r2SCAN+U predicts that CsUO3 in Pm-3m, no. 221 has an electron density of states mass of 3.8 m_e, an effective density of conduction states at 300 K of 1.9e+20 per cm³, a distance to the next conduction band of its spin of 0.00 eV, a hole density of states mass of 50 m_e, an effective density of valence states at 300 K of 8.9e+21 per cm³ and a distance to the next valence band of its spin of 0.57 eV.

r2SCAN meta-GGA predicts that NaPdNp2S4 in Cmcm, no. 63 has a plasma frequency of 0.76 eV, a rms Fermi velocity of 1.30 ×10⁵ m/s, a resistivity times mean free path of 123 ×10⁻¹⁶ Ω m², a lowest plasma frequency of 0.30 eV, a highest plasma frequency of 1.09 eV and a resistivity times mean free path along best axis of 65.5 ×10⁻¹⁶ Ω m².

r2SCAN+rVV10 predicts that C11H14N2O6S in P21, no. 4 has an electron effective mass of 3.00 electron masses.

r2SCAN meta-GGA predicts that PtAu6In in Amm2, no. 38 has a permittivity at 633 nm (ε1) of -13 and a permittivity at 633 nm (ε2) of 13.

r2SCAN+U gives Tl2UBr2Cl4 in C2/m, no. 12 an effective density of valence states at 300 K of 3.4e+20 per cm³, a distance to the next valence band of its spin of 0.01 eV and a distance to the valence top of the other spin of 0.96 eV.

r2SCAN meta-GGA gives Ta3C in R-3m, no. 166 a nearest neighbours (Ta–C) of 2.18 Å and a nearest neighbours (Ta–Ta) of 3.00 Å.

r2SCAN meta-GGA predicts that Zr3Mn2In in P4/mmm, no. 123 has a Neel temperature of 853 K, a mean field temperature of 1060 K, a Curie Weiss temperature of 957 K, a magnon bandwidth of 273 meV and a fastest magnon speed of 21 km/s.

r2SCAN meta-GGA predicts that Hf3FeAl3Ge2 in P-62m, no. 189 has a mean Bader charge (Hf) of 1.38 e, a mean Bader charge (Fe) of -3.60 e, a mean Bader charge (Al) of 1.40 e and a mean Bader charge (Ge) of -2.37 e.